Simulation summary

When the MnPt5(100) surface in Cmmm (t_film = 7.7 Å) is calculated with HSE, the density of states within about 0.2 eV of the Fermi energy is 0.514 states/eV per atom, the spin polarisation near the Fermi level is 6.66 % and the largest single-site spin moment (m_max) is 4.519 μB.
We ran r²SCAN on the NbMoCo4(10-10) surface in P-3m1 (t_film = 4.0 Å) and found that its density of states within about 0.2 eV of the Fermi energy is 0.934 states/eV per atom and its spin polarisation near the Fermi level is -30.87 %.